DFT results

Calculations on MnGe (P6/mmm) with r2SCAN yield a density of 6.96 g/cm³, an energy relative to competing phases of 56 meV atom⁻¹, an E_coh per atom of 3.65 eV atom⁻¹ and a density of states at the Fermi energy of 0.30 per eV per atom.
Calculations on AcFrPo2 (P6_3/mmc) with r2SCAN+rVV10 yield a density of 7.34 g/cm³ and an energy relative to competing phases of -97 meV atom⁻¹.
Calculations on BaCu4N2 (P-1) with r2SCAN yield a density of 6.78 g/cm³, an energy relative to competing phases of 42 meV atom⁻¹, an E_coh per atom of 4.13 eV atom⁻¹ and a density of states at the Fermi energy of 0.27 per eV per atom.
With r2SCAN, we obtain for Sc3Ge (P2_1/m) a density of 4.00 g/cm³, an energy relative to competing phases of 125 meV atom⁻¹, an E_coh per atom of 4.48 eV atom⁻¹ and a density of states at the Fermi energy of 0.40 per eV per atom.
Calculations on Au2Pd2Co (I4/mmm) with r2SCAN yield a density of 14.41 g/cm³, an energy relative to competing phases of 59 meV atom⁻¹, an E_coh per atom of 3.98 eV atom⁻¹ and a density of states at the Fermi energy of 0.66 per eV per atom.
Calculations on NiGaTe2 (I4/mmm) with r2SCAN+rVV10 yield a density of 6.95 g/cm³, an energy relative to competing phases of 226 meV atom⁻¹, an E_coh per atom of 3.35 eV atom⁻¹ and a density of states at the Fermi energy of 0.43 per eV per atom.
Calculations on AgCrZr2 (Fm-3m) with r2SCAN yield a density of 7.17 g/cm³, an energy relative to competing phases of 203 meV atom⁻¹, an E_coh per atom of 4.30 eV atom⁻¹ and a density of states at the Fermi energy of 1.03 per eV per atom.
Calculations on NiW2Ti (Pmma) with r2SCAN yield a density of 13.49 g/cm³, an energy relative to competing phases of 19 meV atom⁻¹, an E_coh per atom of 6.52 eV atom⁻¹ and a density of states at the Fermi energy of 0.44 per eV per atom.